- amorphous In2O3 (a-In2O3), In atom (bonded to 5 O; to 6 O without the defect; 3.66 Å from the defect) at interstitial H (charge -1; as a hydroxyl; nearest metals In at 2.5 Å, In at 2.6 Å, In at 2.8 Å, In at 2.9 Å and In at 3.3 Å): r2SCAN meta-GGA (remark: not checked against measurements; a learned potential made the glass; it may ionize in a larger cell; metals trap two of the electrons, and in HSE06 such forms are almost never as stable as charge +1; without the cell's charged background, about 0.2 eV higher per unit of positive charge; with the core hole its sign may differ) In 1s binding energy shift without final-state effects, relative to the In average in the defect-free film 0.02 eV, initial-state chemical shift of the In 1s XPS binding energy from the same atom's defect-free value 0.08 eV